Calculated properties

compound  space group  case  method  remark  energy of formation [eV]
tetragonal ordered Ba₀.₅Ca₀.₅TaO₃  P4/mmm  neutral vacant calcium site (VCa), vs. pure elements, 40 atoms/cell  r2SCAN  doubtful  0.56